| Formula | Symmetry | Theory | Remark | top zone-centre optical mode [cm⁻¹] |
|---|---|---|---|---|
| NaYIn2Cl6 | R3 | PBEsol | without LO-TO splitting | 271 |